Computed values

[r²SCAN+rVV10] low-cristobalite SiO2(101) carrying 4.9 single silanol (≡Si–OH) sites per nm², etch step (*O)3SiF + HCl(g) + H2O(g) → (*O)2SiClF + *OH + H2O(g) (HCl breaking the Si-O back bond, with H2O as the proton's relay), simulation box with 1.63 nm² in-plane area: newly formed Si–Cl bond distance in the product state = 2.03 Å, newly formed O–H bond distance in the product state = 0.96 Å